DFT results

- hexagonal InS (P6<sub>3</sub>/mmc, no. 194), ultrathin sheet, 3-layer: PBE+D3(BJ) mean distance to the closest neighbouring atom 2.529 Å, distance between the outermost atomic planes 21.34 Å, mean layer spacing 8.085 Å
- ordered Al<sub>0.625</sub>In<sub>0.125</sub>Ga<sub>0.25</sub>Se, ultrathin sheet: AM05 (remark: doubtful: it includes the strain energy of another functional's geometry) E<sub>mix</sub> (reference: In<sub>3</sub>GaSe<sub>4</sub> and Al<sub>3</sub>GaSe<sub>4</sub> sheets of the same type) -4.811 meV atom⁻¹
- tetragonal BaAl<sub>4</sub> (I4/mmm, no. 139): PET-OMAD-S (machine-learned potential) volume 22.9 Å^3/atom
- monoclinic TiGeSi (C2/c, no. 15): DFT-PBE volume 15.1 Å^3/atom
- (100) tetragonal ordered MgS<sub>0.8</sub>Te<sub>0.2</sub> surface (I-4m2, no. 119), slab thickness = 6.2 Å: r2SCAN+rVV10 (remark: doubtful: it includes the strain energy of another functional's geometry) surface energy γ 0.69 J m-2
- antifluorite potassium chloroplatinate, (111) slab, 5.8 Å thick film: DFT-PBE surface energy γ 0.06 J m-2
- (110) monoclinic SrCaN surface (P2/m, no. 10), slab thickness = 12.6 Å: DFT-PBEsol density of states N(E) averaged over approximately E<sub>F</sub> ± 0.2 eV 0.372 states/eV per atom
- hexagonal Na<sub>2</sub>MgSn (P6<sub>3</sub>/mmc, no. 194), neutral vacant Mg site, referenced to the elemental phases, 32 atoms per supercell, biaxial ε<sub>∥</sub> = +1.5% in (0001): TPSS (remark: doubtful: it includes the strain energy of another functional's geometry) E<sub>form</sub> 0.97 eV
- (11-20) rhombohedral ordered CsBr<sub>0.5</sub>Cl<sub>0.5</sub> surface (R-3m, no. 166), slab thickness = 10.0 Å: DFT-PBEsol mean distance to the closest neighbouring atom 3.372 Å, film thickness measured between the outermost atomic centers 7.432 Å, shortest nearest-neighbor distance 3.324 Å
- (10-10) trigonal Al<sub>6</sub>SbAs<sub>5</sub> surface (P31m, no. 157), slab thickness = 12.2 Å: SCAN IP 5.48 eV
- Na2In3Pb3 (Pmmm): PET-OMat-S (machine-learned potential) formation energy from the elements -0.11 eV per atom
- Hf2Te3S3, I substituting for Te (site 3 of 3) in a sheet, under +1% of biaxial strain in its plane, 1 in 12: DFT-PBEsol a-axis length 3.713 Å, cell parameter along the b axis 5.962 Å, distance between the outermost atomic planes 6.506 Å, ⟨d<sub>NN</sub>⟩ (dopant site, 4-fold coordination) 3.040 Å, per-atom area change ΔA/A<sub>0</sub> 0.000 %